Crystal	Case	Method	Remark	ΔE relative to the polar Pca2_1 phase [meV per formula unit]
Hf0.5Zr0.5O2:Y,H (antipolar Pbca, Y = 3.12% of cations, H = 1.56% of anions)	stress-free, one quasi-random Zr16Hf15YO63H cell	GGA-PBEsol	not checked against measurements	-11.2
non-polar orthorhombic (Pbcn) HfO2 with Y on 6.25% of the cation sites and Mo on 3.12% of the cation sites	stress-free, one quasi-random Hf29Y2MoO64 cell	HSE06 on r²SCAN+rVV10 geometries	not checked against measurements	-5.3
Si+Sn co-substituted ZrO2 with the tetragonal P42/nmc structure (cation-site fractions: 3.12% Si, 3.12% Sn)	stress-free, one quasi-random Zr30SiSnO64 cell	GGA-PBEsol	the same calculation in r2SCAN+rVV10 missed its lab check	-12.9
Pr-doped antipolar orthorhombic Pbca HfO2 with 12.5% Pr on the cation sites and 3.12% charge-compensating O vacancies on the O sites	stress-free, one quasi-random Hf28Pr4O62 cell	r²SCAN+rVV10	not checked against measurements; the polar phase is strongly distorted	-5.9